Computed values

[LAK] TlBiSe2 (R-3m, no. 166), at 6 GPa: calculated energy band gap = 0.61 eV
[DFT-r2SCAN] CeNi4Cd (F-43m, no. 216), [001] axis strained uniaxially by -1.5%: calculated energy band gap = 0.00 eV